compound  space group  system  measured  functional  remark  result
Fe₄Ni₅  I4/mmm, no. 139  -  -  HSE06  doubtful: it relaxed to a cell whose proportions differ from the given one's by over 8%  average DOS within approximately ±0.2 eV of the Fermi level 0.245 states/eV per atom; spin polarization near E_F -7.45 %; maximum spin magnetic moment on a single atom 3.428 μ_B
SiTe  C2, no. 5  +1% uniaxial strain along [100], other dimensions held  -  vdW-DF3-opt2  -  calculated smallest direct gap 0.486 eV
PbHg₃Se₃Te  Pmm2, no. 25  -  -  PBEsol  -  cell volume per atom 32.7 Å3/atom
RbMnBiCl₆  P312, no. 149  on the lattice of CsMnBiCl6  -  PBEsol+DMFT  -  largest long-lived d-shell local moment in the paramagnetic state 4.863 μ_B; max. d-shell μ_inst 4.876 μ_B
SrCaMg₂Zn₂Ge₄  C222, no. 21  -1% uniaxial strain along [001]  -  r2SCAN  -  unit-cell parameter a 6.188 Å; b-axis lattice constant 11.13 Å; length of lattice vector c 6.100 Å; calculated density 4.725 g/cm3; average nearest-neighbor distance ⟨d_NN⟩ 2.733 Å; shortest Ca–X distance (X in the first shell) 3.304 Å
AlB2-type HfB2  P6/mmm  +3% uniaxial strain along [0001]  unstrained HfB2 (P6/mmm): band gap 0 eV (a metal, no gap)  WC  -  calculated bandgap energy 0.00 eV
RuCrCoGa  F-43m, no. 216  -  -  r2SCAN+rVV10  -  formation enthalpy -0.15 eV/atom
Sc₈ZrN₆  R-3, no. 148  at 1.5 GPa  -  LDA  -  average DOS within approximately ±0.4 eV of the Fermi level 0.379 states/eV per atom